Calculations on Al-site Mo in rhombohedral AlF3 with HSE06 yield a Mo–F nearest-neighbour bond length for charge +3 of 1.81 Å, an off-center distance of the Mo dopant, charge state +3 of 0.00 Å, a Mo–F nearest-neighbour bond length for charge +2 of 1.84 Å, an off-center distance of the Mo dopant, charge state +2 of 0.00 Å, a Mo–F nearest-neighbour bond length for charge +1 of 1.93 Å and an off-center distance of the Mo dopant, charge state +1 of 0.00 Å.

Calculations on interstitial Mo in fluorite CaF2 with DD-RSH-CAM (remark: this charge state isn't settled) yield a Mo–F nearest-neighbour bond length for charge -1 of 2.25 Å and a Mo–F nearest-neighbour bond length for charge -2 of 2.32 Å.